Within DFT-PBEsol, orthorhombic MoNb2O8 [No. 35] is found to have an average electron effective mass of 1.24 mₑ.